Simulation summary

compound; symmetry; theory; volume per atom [Å3/atom]
BaSr2Br5Cl; #156; r2SCAN; 34.5